According to harmonic transition-state theory on rev-vdW-DF2, the elementary step CH2CH(CH2)NH* + * → CH2CH(CH2)N* + H* on NiAl(100) with Al termination (remark: this method missed its lab check on barriers) has a log10 of the forward rate constant in s⁻¹ at 200 °C of -2.7, a log10 of the forward rate constant in s⁻¹ at 300 °C of 0.1, a log10 of the forward rate constant in s⁻¹ at 400 °C of 2.1 and a log10 of the reverse rate constant in s⁻¹ at 300 °C, per site at unit coverages of 1.1.
According to harmonic transition-state theory on rev-vdW-DF2, the reaction Co(CH3C(O)CC(CH3)O)(acac)2* → Co(acac)2* + CH3C(O)CC(CH3)O* on Co/Si-terminated CoSi2(110) (acac: acetylacetonate) (remark: this method missed its lab check on barriers; the barrier may be too low, as DFT didn't follow the whole path; the saddle is mainly another motion than the bond's breaking) has a log10 of the forward rate constant in s⁻¹ at 200 °C of 10.9, a log10 of the forward rate constant in s⁻¹ at 300 °C of 11.2 and a log10 of the forward rate constant in s⁻¹ at 400 °C of 11.4.
At the harmonic transition-state theory on r2SCAN+rVV10//rev-vdW-DF2 level, the reaction Ru(acac)2(CO)2* → Ru(acac)2(CO)* + CO* on Ru(0001) precovered with 3.8 NH per nm² (1.59 nm² cell, acac: acetylacetonate) (remark: the same calculation in rev-vdW-DF2 missed its lab check on clean surfaces' barriers; may be too fast, as any rise to the separated fragments isn't counted) shows a log10 of the forward rate constant in s⁻¹ at 200 °C of 11.7, a log10 of the forward rate constant in s⁻¹ at 300 °C of 11.9 and a log10 of the forward rate constant in s⁻¹ at 400 °C of 12.1.
According to harmonic transition-state theory on r2SCAN+rVV10//rev-vdW-DF2, Al(CH3)2F(a) → Al(CH3)2(a) + F(a) on RuAl(110)-Al/Ru (remark: the same calculation in rev-vdW-DF2 missed its lab check on barriers; the slab's lower magnetic state isn't used) has a log10 of the forward rate constant in s⁻¹ at 200 °C of 4.6, a log10 of the forward rate constant in s⁻¹ at 300 °C of 6.1, a log10 of the forward rate constant in s⁻¹ at 400 °C of 7.2, a log10 of the reverse rate constant in s⁻¹ at 300 °C, per site at unit coverages of 10.3 and a log10 of the fraction of gas-phase collisions with the surface that lead to reaction at 300 °C of 0.0.